Simulation summary

monoclinic zirconia, chromium replacing zirconium (Cr_Zr), charge +1, spin 1/2, about C1 symmetry, nucleus: Zr with 7 O at 2.06 to 2.31 Å, 3.33 Å from the atom with the most spin by r2SCAN on HSE06 geometries (remark: hardly checked against measurements for such a metal; the isotropic part lacks core polarization; in a test radical the isotropic part was over 25% off the all-electron value) -> anisotropic component (A∥ − A_iso)/2 of the ⁹¹Zr hyperfine tensor -1.02 MHz
wurtzite aluminum nitride (P63mc), vacancy–zirconium defect pair (V_Al–Zr_Al), charge +1, spin 3/2, about Cs symmetry, nucleus: Zr with 5 N at 1.96 to 2.93 Å, part of the defect, 4.45 Å from the atom with the most spin by PBEsol on HSE06 geometries (remark: the ground state is unsure; the isotropic part lacks core polarization) -> anisotropic component (A∥ − A_iso)/2 of the ⁹¹Zr hyperfine tensor -0.74 MHz
ordered Hf0.5Zr0.5O2 (Pc), yttrium–strontium defect pair (Y_Hf–Sr_Hf), polar orthorhombic phase, Hf and Zr in alternate (001) planes, charge 0, spin 1/2, about C1 symmetry, nucleus: Zr with 7 O at 2.08 to 2.30 Å, 2.11 Å from the atom with the most spin by PBEsol on HSE06 geometries (remark: a lower, rearranged state exists; the isotropic part lacks core polarization) -> anisotropic component (A∥ − A_iso)/2 of the ⁹¹Zr hyperfine tensor 0.21 MHz